Calculated properties

r²SCAN+rVV10 run on 2H-SiC (P6₃mc), (112̄0) biaxial strain, ε = -0.75% finished: energy relative to the unstrained cell = 2.183 meV/atom, mean in-plane stress, positive in tension = -4.472 GPa
MACE-MPA-0 (machine-learned potential) run on MgRh5 (P-62m), -1% biaxial strain in the (0001) plane finished: energy relative to the unstrained cell = 3.608 meV/atom, mean in-plane stress, positive in tension = -4.158 GPa
MACE-MPA-0 (machine-learned potential) run on ZnMn₃S₂Te₂ (Pm), under +2.4% shear between [001] and [010] (remark: doubtful) finished: energy relative to the unstrained cell = 0.443 meV/atom, shear stress = 0.224 GPa
vdW-DF3-opt2 run on Sc₂AgAsSe₂ (I4̄m2), uniaxially strained by +1% along [100] finished: energy relative to the unstrained cell = 0.197 meV/atom, uniaxial stress, positive in tension = 0.231 GPa
DFT-PBEsol run on Ga₂In₂PAs₃ (P3m1), uniaxially strained by +1.2% along [0001] finished: energy relative to the unstrained cell = 1.335 meV/atom, uniaxial stress, positive in tension = 1.442 GPa
DFT (LDA) run on Cs2CdS2 (Ibam), -0.8% biaxial strain in the (010) plane finished: energy relative to the unstrained cell = 0.653 meV/atom, mean in-plane stress, positive in tension = -0.406 GPa
DFT-r2SCAN run on ScSbSe (P4/nmm), uniaxially strained by +4.5% along [001] (remark: doubtful) finished: energy relative to the unstrained cell = 13.73 meV/atom
DFT-r2SCAN run on Au (Fm-3m), +1.5% uniaxial strain along [111] (remark: doubtful: the k-mesh, or the interpolation on it, may be too coarse) finished: energy relative to the unstrained cell = -0.219 meV/atom, uniaxial stress, positive in tension = 0.504 GPa
DFT-PBEsol run on Al₂In₂PAs₃ (P4̄m2), (110) biaxial strain, ε = -1% finished: energy relative to the unstrained cell = 1.497 meV/atom, mean in-plane stress, positive in tension = -0.968 GPa
r²SCAN+D4+SOC run on Al₂BaSe₂Te₂ (Cccm), +2% axial strain along [100] at fixed cross-section finished: energy relative to the unstrained cell = 2.954 meV/atom, uniaxial stress, positive in tension = 1.445 GPa
EAM (force field) run on AlCo₂Ta (Fm3̄m), (001) biaxial strain, ε = -0.75% finished: energy relative to the unstrained cell = -0.177 meV/atom, mean in-plane stress, positive in tension = 0.357 GPa
r²SCAN+D3(BJ) run on ThK₂Br₆ (P3̄1m), uniaxially strained by -1% along [112̄0] finished: energy relative to the unstrained cell = 0.160 meV/atom, uniaxial stress, positive in tension = -0.129 GPa
DFT-r2SCAN run on Al3GaO6 (Pc), -2% uniaxial strain along [010] finished: energy relative to the unstrained cell = 4.548 meV/atom, uniaxial stress, positive in tension = -8.613 GPa
GFN1-xTB (tight binding) run on Al₂InP₂As (P3m1), (101̄0) biaxial strain, ε = +1.5% finished: energy relative to the unstrained cell = 3.646 meV/atom, mean in-plane stress, positive in tension = 1.684 GPa
DFT-HSE06 run on TaTe₄ (P4/mcc), uniaxially strained by +1.6% along [001] finished: energy relative to the unstrained cell = 2.235 meV/atom, uniaxial stress, positive in tension = 1.551 GPa
DFT-PBEsol run on Zn₃Se₂Te (Imm2), (001) biaxial strain, ε = -3% finished: energy relative to the unstrained cell = 10.79 meV/atom, mean in-plane stress, positive in tension = -2.467 GPa
SevenNet-l3i5 (machine-learned potential) run on NiPtCo₂Cu₂ (P4/mmm), (001) biaxial strain, ε = +1% finished: energy relative to the unstrained cell = 1.073 meV/atom, mean in-plane stress, positive in tension = 1.403 GPa
DFT (LDA) run on Al₃GaAs₂Sb₂ (P3m1), under +1.12% shear between [0001] and [112̄0] finished: energy relative to the unstrained cell = 0.260 meV/atom, shear stress = 0.300 GPa
DFT-r2SCAN run on cubic SrF₂ (Fm3̄m), under +1.5% shear between [001] and [110] finished: energy relative to the unstrained cell = 0.356 meV/atom, shear stress = 0.493 GPa
DFT-r2SCAN run on InGa4P3Sb2 (R3m), -1.5% biaxial strain in the (0001) plane finished: energy relative to the unstrained cell = 5.270 meV/atom, mean in-plane stress, positive in tension = -2.334 GPa
DFT-r2SCAN run on Pb2SnSTe2 (P3m1), -0.8% biaxial strain in the (0001) plane finished: energy relative to the unstrained cell = 0.861 meV/atom, mean in-plane stress, positive in tension = -0.556 GPa
DFT-r2SCAN run on AlGa₂As₃ (P3m1), +3.6% biaxial (0001) strain at constant perpendicular cell length finished: energy relative to the unstrained cell = 31.58 meV/atom, mean in-plane stress, positive in tension = 5.669 GPa
HISS run on Hg₄Zn₂Se₅Te (P3m1), +3% biaxial (101̄0) strain at constant perpendicular cell length finished: energy relative to the unstrained cell = 19.01 meV/atom, mean in-plane stress, positive in tension = 3.371 GPa
DFT-PBEsol run on GaBa (R3̄m), +3% axial strain along [112̄0] at fixed cross-section finished: energy relative to the unstrained cell = 5.915 meV/atom, uniaxial stress, positive in tension = 1.629 GPa
DFT-HSE06 run on delafossite AlAgO₂ (R3̄m), (101̄0) biaxial strain, ε = +1.6% finished: energy relative to the unstrained cell = 7.261 meV/atom, mean in-plane stress, positive in tension = 6.369 GPa
r²SCAN+D3(BJ) run on In₄Se₅S (Cm), uniaxially strained by -2.4% along [010] finished: energy relative to the unstrained cell = 4.283 meV/atom, uniaxial stress, positive in tension = -2.293 GPa
rVV10 run on MgCdO2 (R3m), +1.2% biaxial strain in the (0001) plane finished: energy relative to the unstrained cell = 1.979 meV/atom, mean in-plane stress, positive in tension = 1.893 GPa
PET-OMat-S (machine-learned potential) run on Zn₂GeSiN₄ (I4̄2m), uniaxially strained by -3% along [001] finished: energy relative to the unstrained cell = 5.842 meV/atom, uniaxial stress, positive in tension = -5.531 GPa
DFT-r2SCAN run on CdAg₂GeSeTe₃ (Cm), uniaxially strained by +2% along [100] finished: energy relative to the unstrained cell = 1.473 meV/atom, uniaxial stress, positive in tension = 0.763 GPa
rev-vdW-DF2 run on MoSeTe (R3m), +3% biaxial strain in the (0001) plane finished: energy relative to the unstrained cell = 20.53 meV/atom, mean in-plane stress, positive in tension = 4.753 GPa
PET-OMAD-S+D3(BJ) (machine-learned potential) run on Ga₃InTe₃S (P3m1), (0001) biaxial strain, ε = +1% finished: energy relative to the unstrained cell = 1.520 meV/atom, mean in-plane stress, positive in tension = 0.875 GPa
DFT-PBEsol run on Mg₄SeTe₃ (R3m), (0001) biaxial strain, ε = -0.8% finished: energy relative to the unstrained cell = 0.823 meV/atom, mean in-plane stress, positive in tension = -0.527 GPa